Computed values

formula; space group; case; theory; remark; result
rhombohedral Ag1 Cr4 Se6 Te2 Zn1; #160; -; r2SCAN+rVV10; -; "electronic density of states near the Fermi level (within about 0.4 eV) 0.285 states/eV per atom; spin polarization near EF 41.90 %; highest spin magnetic moment among all atomic sites 3.113 μ_B"
Au4AgCu2; Pbam; Li substituting for Au (12-fold site), 1 in 16; r2SCAN meta-GGA; -; ΔE_sub -0.98 eV
Sr2CaPt7Al2; C2/m; -; DFT (PBEsol); -; electronic density of states near the Fermi level (within about 0.4 eV) 0.408 states/eV per atom
Pb3SSeTe; P3m1; neutral Te vacancy (site 2 of 2), 36-atom cell; N12-SX; -; "computed width of the largest electronic gap close to EF 0.814 eV; computed HOMO-LUMO gap 0.814 eV"
monoclinic In5 Pt1; #11; (100) facet, 12.5 Å film; HISS; -; electronic density of states near the Fermi level (within about 0.4 eV) 0.326 states/eV per atom
Ge11C; C2; neutral Ge vacancy (site 4 of 6), 24-atom cell, Ge-rich; PET-OMAD-S (machine-learned potential); -; formation energy E_f 1.03 eV
orthorhombic ordered CdSn₂Se₂.₅S₀.₅; #65; -; HSE06 hybrid DFT; doubtful: it includes the strain energy of another functional's geometry; ΔHf -0.44 eV per atom
CuAsO4; I41md; (100) surface, 9.5 Å film; r2SCAN meta-GGA; -; CBM depth below vacuum 7.59 eV
ScPd5In2; I4/mmm; neutral Sc vacancy, 32-atom cell, from the pure elements; DFT (PBEsol); -; formation energy E_f 4.87 eV
orthorhombic Ge3 La3 Pd1; #44; neutral palladium vacancy, 35-atom cell, from the pure elements; PET-OMAD-S (machine-learned potential); -; formation energy E_f 1.74 eV
In6PAs4Sb; P3m1; neutral In vacancy (site 2 of 6), 36-atom cell; DFT-LDA; doubtful: the moment doesn't fit the electron count, so bands are partly filled on this k-mesh; "net μ_spin per cell 0.785 μ_B; highest spin magnetic moment among all atomic sites 0.268 μ_B"
monoclinic Al7 Ca3 Mg2; #12; -; PET-MAD-S 1.6 (machine-learned potential); -; "polycrystalline shear modulus in the Voigt-Reuss-Hill approximation 34.06 GPa; VRH Young's modulus 84.33 GPa; Hill-averaged Poisson ratio 0.238; polycrystalline longitudinal elastic wave velocity vl 6.554 km s⁻¹; polycrystalline transverse sound velocity 3.844 km s⁻¹; elastic Debye temperature θD 456.5 K"